DFT results

When interstitial magnesium in corundum-type gallium sesquioxide (q = +2, without phonon-carrier scattering, orientational average) is calculated with HSE06 (partly with r²SCAN force constants) + T-matrix and Boltzmann transport (remark: the same calculation in r2SCAN missed its lab check on dopants that give free carriers; the defect's scattering is probably a little low), the defect concentration giving ΔκL/κL,0 = −10% at room temperature is 4.6e+19 per cm³ and the defect concentration giving ΔκL/κL,0 = −50% at room temperature is 8.3e+20 per cm³.
We ran r²SCAN + T-matrix and Boltzmann transport on Sr on Zn's site in ZnInGaO4 (R3m) (ordered model, neutral, averaged over directions) (remark: this method missed its lab check; the real, disordered material conducts heat much less well) and found that its defect concentration giving ΔκL/κL,0 = −10% at room temperature is 1.1e+19 per cm³ and its defect concentration giving ΔκL/κL,0 = −50% at room temperature is 2.8e+20 per cm³.